Crystal & Space group & Functional & Remark & ΔE$_f$ [eV/atom] & experimental value \\
\hline
Mg$_3$PbS$_4$ & Pm$\bar{3}$m, #221 & DFT (r2SCAN) & - & -1.26 & - \\
Ta$_2$VNbC$_2$ & P3m1, #156 & revPBE & - & -0.56 & - \\
AgAlTe2 & I-42d & r2SCAN+rVV10 & doubtful: it includes the strain energy of another functional's geometry & -0.40 & - \\
dinickel silicide (Ni$_2$Si) & I4/mmm, #139 & DFT (r2SCAN) & doubtful: it includes the strain energy of another functional's geometry & -0.39 & Ni2Si (anti-PbCl2 type, low-temperature form, Pnma): formation enthalpy = -132 kJ/mol (298 K) \\
A15 Nb$_3$Ir & - & DFT (r2SCAN) & - & -0.49 & - \\
zinc(II) selenide (ZnSe) & P6$_3$/mmc, #194 & DFT-PBEsol & - & -0.39 & ZnSe (F-43m): formation enthalpy = -163 kJ/mol, or -0.8447 eV/atom (298 K) \\
GaAl$_2$SbP$_2$ & P3m1, #156 & PET-OMat-S+D3(BJ) (machine-learned potential) & - & -0.29 & - \\
HfMoCN & P3m1, #156 & DFT (r2SCAN) & - & -0.70 & - \\
TaWNb$_2$ & Fm$\bar{3}$m, #225 & DFT-PBE & doubtful: it includes the strain energy of another functional's geometry & 0.02 & - \\
InAlN$_2$ & P3m1, #156 & DFT (LDA) & - & -0.83 & - \\
WMo3N4 & P-6m2 & DFT-PBE & doubtful: it includes the strain energy of another functional's geometry & -0.37 & - \\
Ta3HfC4 & I4/mmm & DFT (r2SCAN) & - & -0.86 & - \\
Heusler TiCu$_2$In & Fm$\bar{3}$m, #225 & MS2 & doubtful: it includes the strain energy of another functional's geometry & -0.17 & - \\
HfTa2C3 & I4/mmm & DFT (r2SCAN) & - & -0.88 & - \\
Cu$_2$As & P4/nmm, #129 & PET-OMAD-S (machine-learned potential) & - & 0.01 & - \\
Mo$_2$NP & P$\bar{6}$m2, #187 & PET-MAD-S 1.6 (machine-learned potential) & - & -0.45 & - \\
B2 CaTl & - & rSCAN & doubtful: it includes the strain energy of another functional's geometry & -0.53 & formation enthalpy = -163.2 kJ/mol, or -0.8457 eV/atom \\
delta1-molybdenum mononitride & - & DFT-PBEsol & doubtful & -0.51 & MoN (phase not stated): formation enthalpy = -70 kJ/mol \\
NbMo & Cmme, #67 & PET-MAD-S 1.6 (machine-learned potential) & - & -0.04 & - \\
Nb2BAs & P63/mmc & DFT-PBE & - & -0.72 & - \\
TlSe-type thallium indium disulfide & - & DFT (r2SCAN) & - & -0.69 & - \\
CuTiS$_2$ & P$\bar{3}$m1, #164 & RPBE & - & -0.81 & - \\
TiSiC$_2$ & P3m1, #156 & DFT (LDA) & doubtful: it includes the strain energy of another functional's geometry & -0.08 & - \\
IrCu & P4/mmm, #123 & DFT-PBE & - & 0.26 & - \\